Calculated properties

PET-MAD-S 1.6+D3(BJ) (machine-learned potential) run on rhombohedral Ga₅N₂P₃ (R3m, #160) finished: lowest optical phonon at the zone centre (negative if imaginary) = 62.65 cm⁻¹
MS1 run on hexagonal TaVCN (P6₃mc, #186) finished: density of states within about 0.2 eV of the Fermi level = 0.401 states/eV per atom
DFT (PBEsol) run on tetragonal Ga₆AlSb₇ (I4̄m2, #119) finished: shear modulus (Hill average) = 31.02 GPa, Young's modulus (Hill average) = 77.61 GPa, elastic constant C11 = 98.57 GPa, elastic constant C12 = 19.51 GPa, elastic constant C13 = 37.51 GPa
r2SCAN meta-GGA run on orthorhombic TaRuN₂ (Pmma, #51) finished: volume = 10.2 Å³/atom
HSE06 hybrid DFT run on Hf2ZrCN2 (I4/mmm) (remark: doubtful: it includes the strain energy of another functional's geometry) finished: formation energy = -1.59 eV/atom
DFT (PBEsol) run on tetragonal Mn₄Pd (I4/mmm, #139) (remark: not the ground state) finished: density of states within about 0.2 eV of the Fermi level = 1.330 states/eV per atom, spin polarisation near the Fermi level = 0.88 %, largest spin moment on one atom = 1.371 μB
BLYP run on tetragonal SrNiAlGe₂ (I4mm, #107) finished: calculated band gap = 0.00 eV
r2SCAN meta-GGA run on Na2InAlSeS3 (P1) finished: mean electronic relative permittivity = 4.164, long-wavelength refractive index (mean over directions) = 2.041
r2SCAN meta-GGA run on orthorhombic HfIrRhNi (Pmmm, #47) finished: phonon-limited resistivity at 300 K = 14.5 μΩ cm
DFT (PBEsol) run on rhombohedral CrMo₃Ru₂ (R3̄m, #166), -2.4% isotropic strain within the (112̄0) plane finished: lowest optical phonon at the zone centre (negative if imaginary) = 56.46 cm⁻¹
HSE06 hybrid DFT run on tetragonal YTi₂N₃ (I4/mmm, #139), at 6 gigapascals finished: density of states within about 0.2 eV of the Fermi level = 0.276 states/eV per atom
HLE16 run on cubic Mg₄SiGeO₈ (F4̄3m, #216) finished: mean electron effective mass = 0.45 m_e